With r2SCAN, we obtain for Ge₂Si in P-3m1 (+1.5% equibiaxial strain in (0001)) a ΔE vs. the undeformed cell of 5.594 meV per atom and an average of the two in-plane principal stresses (tension taken as positive) of 2.955 GPa.